First-principles data

crystal	symmetry	system	theory	result
F1 Hf1 K1 Se2	P2<sub>1</sub>/m	-	r2SCAN+rVV10 shifted to the HSE06 gap	refractive index nearly perpendicular to (100) at a wavelength of 589 nm 2.12; RI at 589 nm (4° from the c axis) 2.47; refractive index along the b axis at 589 nm 3.13
Ag9 B1 S6	P1	-	r2SCAN shifted to the HSE06 gap	n(0) 2.89; clamped-ion dielectric permittivity ε(∞) 8.33; refractive index n (λ = 589 nm) 3.14; birefringence Δn at long wavelengths 0.045; refractive-index anisotropy at 589 nm 0.134; absorption threshold for vertical transitions at α = 1 μm⁻¹ 1.30 eV
RaYb2F8	C2/m	-	r²SCAN	Yb spin moment magnitude (with SOC) 0.89 Bohr magnetons; net spin magnetic moment including spin–orbit interaction 1.84 μB per formula unit
ScZr5Zn4	P4/mmm	-	r²SCAN	scandium electric field gradient (V<sub>zz</sub>) -0.09 ×10²¹ V/m²; Sc quadrupolar asymmetry parameter η<sub>Q</sub> 0.00; unsigned quadrupole coupling constant (QCC) of Sc 0.462 MHz; highest NQR transition frequency for Sc 0.099 MHz
LaSn2	Cmcm	-	r²SCAN	total DOS at the Fermi energy calculated with SOC 0.55 per eV per atom
Cs<sub>4</sub>CmO<sub>4</sub>	C2/m	-	r2SCAN+rVV10	volume 24 Å^3/atom
Cl2 F4 Sn1 Tl2	C2/m	119Sn Mössbauer resonance	r2SCAN+rVV10	isomer shift at Sn nuclei (CaSnO<sub>3</sub> or SnO<sub>2</sub> standard) 0.06 mm/s; QS(Sn) -0.52 mm/s; tin electric field gradient (V<sub>zz</sub>) 5.82 ×10²¹ V/m²; Sn quadrupolar asymmetry parameter η<sub>Q</sub> 0.65
Co2 La7 Zn2	Cmmm	-	r²SCAN	lanthanum 5d density of states at the Fermi energy per eV per lanthanum atom 1.13; lanthanum 4f density of states at the Fermi energy per eV per lanthanum atom 0.12; cobalt 3d density of states at the Fermi energy per eV per cobalt atom 0.48; zinc 3d density of states at the Fermi energy per eV per zinc atom 0.013
V4Cr3Al	P4/mmm	-	r²SCAN	volume-normalized absorption cross section of a small nanosphere in water (400–700 nm) 7.2 μm²/μm³; volume-normalized absorption cross section of a small nanosphere in water (700–1350 nm) 4.4 μm²/μm³
As1 Ca1 Sb1 Sr1 Zn1	Cmc2<sub>1</sub>	-	r2SCAN+rVV10	unsigned quadrupole coupling constant (QCC) of As 95.6 MHz; highest NQR transition frequency for As 51.3 MHz
Cu2Pt3O8	C2/m	-	r2SCAN+U	average QTAIM charge of Cu 1.24 e; average QTAIM charge of Pt 1.61 e; average QTAIM charge of O -0.91 e
KSrTiF6	Imma	-	r2SCAN+U	electron band mass 13.00 m0
VNi12Zn3	P4/mmm	-	r²SCAN	average QTAIM charge of V 1.17 e; average QTAIM charge of Ni -0.18 e; average QTAIM charge of Zn 0.31 e
Ca1 Nb1 Ru1	P4/nmm	-	r²SCAN	mean atoms-in-molecules (AIM) basin volume for Ca 16.4 Å³; mean atoms-in-molecules (AIM) basin volume for Nb 17.4 Å³; mean atoms-in-molecules (AIM) basin volume for Ru 35.6 Å³
Sc2Mg2Tc	I4/mmm	-	r²SCAN	unscreened Drude plasma frequency ħω_p 4.19 eV; lowest principal unscreened plasma frequency 3.90 eV; first (lowest) plasmon energy 12.01 eV; plasmonic FOM (−Re ε/Im ε) at 633 nm 0.11; solar energy absorption of an opaque layer 40 %; VLT (10 nm film) 25 %
Ag1 Ba1 La1 Se1 Te2	Cmcm	-	r2SCAN+rVV10	elastic stiffness C44 22.3 GPa; elastic stiffness C55 23.5 GPa; elastic stiffness C66 32.5 GPa
CuTa2O6	Immm	-	r2SCAN shifted to the HSE06 gap	absorption threshold for vertical transitions at α = 1 μm⁻¹ 3.73 eV; computed absorption onset energy minus bandgap 0.38 eV; absorption threshold for vertical transitions at α = 10 μm⁻¹ 3.85 eV; direct contribution to the absorption coefficient at 589 nm 0.00 per μm; ideal solar cell efficiency η (thickness L = 0.5 μm, direct absorption) 0.5 %
Al1 Ge3 Sr1	I4mm	-	r²SCAN	reflectivity for light of wavelength 450 nm 56 %; reflectivity for light of wavelength 550 nm 56 %; reflectivity for light of wavelength 633 nm 47 %; reflectivity for light of wavelength 650 nm 48 %
Y3Mg3PtGe2	P-62m	-	r²SCAN	(ρλ)_max (worst transport axis) 56.1 ×10⁻¹⁶ Ω m²
cadmium orthoborate	P-1	-	r²SCAN	elastic stiffness C11 168 GPa; elastic stiffness C12 83.9 GPa; elastic stiffness C13 116 GPa; elastic stiffness C22 125 GPa; elastic stiffness C23 86.1 GPa; elastic stiffness C33 175 GPa
Cr2FeRhN	Pmm2	-	r²SCAN	mean atoms-in-molecules (AIM) basin volume for Cr 10.0 Å³; mean atoms-in-molecules (AIM) basin volume for Fe 10.4 Å³; mean atoms-in-molecules (AIM) basin volume for Rh 19.6 Å³; mean atoms-in-molecules (AIM) basin volume for N 8.9 Å³
Br7 Rb1 Sr3	C2/m	-	r2SCAN+rVV10	enthalpy of formation -2.3 eV atom⁻¹
C18H16N2O2S2	P-1	-	r2SCAN+rVV10	hole effective mass at 5° from the b axis 1.5 m0; m<sub>h</sub> at 6° to the (100) plane normal 7.6 m0
MnAl2O4	Imma	-	r2SCAN+U	average QTAIM charge of Mn 1.50 e; average QTAIM charge of Al 2.57 e; average QTAIM charge of O -1.66 e